DFT results

According to rev-vdW-DF2, Sn in place of one Si atom 5.0 Å below the Si/Ti-terminated TiSi(210) surface (axes b < c < a) (remark: this method missed its lab check on pure metals) has an energy to substitute tin for silicon, with solid α-tin and solid silicon as reservoirs of 1.89 eV. According to rev-vdW-DF2, one Cu_Ti substitutional defect at 2.2 Å depth under the TiN(100) surface (remark: this method missed its lab check on pure metals) has an E_sub (Cu replacing Ti, solid Cu and Ti as references) of 4.41 eV and an impurity segregation energy, E(this site) − E(same site type 4.2 Å deep) of -0.37 eV. At the rev-vdW-DF2 level, a single Co-for-Ru substitution in the uppermost atomic plane of Ru(10-11) (remark: this method missed its lab check on pure metals) shows a substitution energy relative to bulk Ru and ferromagnetic bulk Co of 0.03 eV. According to r²SCAN+rVV10 on rescaled rev-vdW-DF2 geometries, Ga at one N site 0.8 Å deep in the N-terminated ε-TaN(10-11) slab (structural relaxation displaces gallium from the site) (remark: the same calculation in rev-vdW-DF2 missed its lab check on pure metals) has an E_sub(Ga_N) with μ_Ga = E(GaH3, g) − 3/2 E(H2) and μ_N = E(NH3, g) − 3/2 E(H2) of -0.18 eV and an impurity segregation energy, E(this site) − E(same site type 4.8 Å deep) of -6.00 eV. At the rev-vdW-DF2 level, the H_Si defect 3.3 Å beneath the Ni/Si-terminated (010) surface of NiSi (b < a < c, H relaxed to the side of the vacancy, includes forming the vacancy) (remark: this method missed its lab check on pure metals) shows a substitution energy of H for Si, H from gaseous ½ H2, Si returned to solid Si of 1.64 eV and an impurity segregation energy, E(this site) − E(same site type 5.0 Å deep) of 0.07 eV. According to r²SCAN+rVV10 on rescaled rev-vdW-DF2 geometries, Mg substituted for one Mo atom 0.1 Å beneath the Mo/Si-terminated tetragonal MoSi2(110) surface (remark: the same calculation in rev-vdW-DF2 missed its lab check on pure metals) has an E_sub (Mg replacing Mo, solid Mg and Mo as references) of 0.76 eV and an impurity segregation energy, E(this site) − E(same site type 4.6 Å deep) of -2.71 eV. At the rev-vdW-DF2 level, the Rh(110) slab with a single H-for-Rh substitution at 5.2 Å depth (H relaxed to one side of the vacancy, including the energy of vacancy formation) (remark: this method missed its lab check on pure metals) shows a substitution energy of H for Rh, H from gaseous ½ H2, Rh returned to solid Rh of 1.63 eV. At the PBEsol on r²SCAN geometries level, Y_W in a-Ta40W35Si25 (avg. over sites) (remark: not checked against measurements; a learned potential made the glass; only 2 sites gave a value) shows a ΔE_sub, reference: bulk Y, bulk W of 1.25 eV. At the BEEF-vdW on rescaled rev-vdW-DF2 geometries level, Ru substituting for one Si atom at a depth of 4.6 Å in Si/Ti-terminated C54-TiSi2(131) (indexed with a < b < c) (remark: the same calculation in rev-vdW-DF2 missed its lab check on pure metals) shows an E_sub (Ru replacing Si, solid Ru and Si as references) of 1.38 eV.